Calculated properties

Crystal & Symmetry & Case & Theory & Remark & Energy of formation [eV] \\
\hline
AuSbTe2 & Cmmm & neutral Sb_Te, relative to the pure elements, supercell of 32 atoms & PET-OMAD-S (machine-learned potential) & - & 0.03 \\
CdZn7S6Te2 & P3m1 & neutral V_S (site 6 of 6), relative to the pure elements, supercell of 48 atoms & r2SCAN & - & 4.01 \\
FePt3 & I4/mmm & neutral Fe_Pt (site 1 of 2), Fe-rich case, periodic cell with 32 atoms & PET-OMat-S (machine-learned potential) & - & -0.66 \\
Fe4Pt3Pd & P4/mmm & neutral H_i, relative to the pure elements, supercell of 32 atoms & r²SCAN+rVV10 & doubtful: it includes the strain energy of another functional's geometry & 0.21 \\
RbHg2InTe4 & I222 & neutral Rb interstitial, 32-atom cell, from the pure elements & MACE-MPA-0 (machine-learned potential) & doubtful & -1.49 \\
PdTa2Te6 & C2/m & neutral Te vacancy (site 1 of 3), 27-atom cell, from the pure elements & r²SCAN+SOC & doubtful: it includes the strain energy of another functional's geometry & 2.44 \\
Zr2WMoC4 & P2/m & neutral Zr_W, relative to the pure elements, supercell of 32 atoms & r2SCAN & - & -1.77 \\
Sc3In3Ga2N8 & C2/m & neutral V_In (site 1 of 2), relative to the pure elements, supercell of 48 atoms & r2SCAN & - & 4.48 \\
Sr2Pt4Zn3In & P-4m2 & neutral Sr_Pt (site 1 of 3), relative to the pure elements, supercell of 30 atoms & HSE06 & doubtful: it includes the strain energy of another functional's geometry & 2.79 \\
W3Mo2S10 & - & neutral W_Mo (site 1 of 2) in a sheet, relative to the pure elements, supercell of 30 atoms & PBEsol & - & 0.19 \\
ScNiF5 & C2/c & neutral He_i, relative to the pure elements, supercell of 28 atoms & HSE06 & not the ground state; doubtful: it includes the strain energy of another functional's geometry & 0.48 \\
Sc2ZrO & Cmmm & neutral O vacancy, 36-atom cell, from the pure elements & r2SCAN & - & 6.34 \\
ZrS2I2 & C2/m & neutral V_Zr, relative to the pure elements, supercell of 30 atoms & rVV10 & doubtful & 6.33 \\
Mn6CN2 & P-31m & neutral Mn vacancy, 27-atom cell, from the pure elements & LDA & doubtful: it includes the strain energy of another functional's geometry & 2.05 \\
Fe6Al2B & P-62m & neutral B-on-Al antisite, 27-atom cell, from the pure elements & r2SCAN & - & 0.89 \\
TaNb2Mo2Si10 & Fmmm & neutral Nb_Mo, relative to the pure elements, supercell of 45 atoms & HSE06 & doubtful: it includes the strain energy of another functional's geometry & -0.07 \\